Simulation summary

| compound | system | theory | remark | thermodynamic transition level ε(+1/0) relative to the 4H-SiC valence band maximum [eV] | thermodynamic transition level ε(0/-1) relative to the 4H-SiC valence band maximum [eV] |
|---|---|---|---|---|---|
| O-vacancy–N complex near the interface of SiO2 on the basal polar faces of 4H-SiC | in a-SiO2 0.7 Å from interface 2, the C-face 4H-SiC(000-1)/a-SiO2 interface | HISS | one site in one model; the same calculation in HSE06 missed its lab check | 0.88 | 2.42 |